[DFT (r2SCAN)] tetragonal Lu5Hf2Bi5 (space group #123): computed band gap = 0.00 eV
[DFT (r2SCAN)] orthorhombic AgPaS3 (space group #63): compression modulus = 76 GPa
[a test of r2SCAN+U's magnetic order (no splitting calculated)] triclinic MnFeF6 (space group #2): mean AM spin splitting at the HSE06 level = 0.000 eV
[a test of r2SCAN+U's magnetic order (no splitting calculated)] monoclinic NaMnF4 (space group #14): mean AM spin splitting at the HSE06 level = 0.000 eV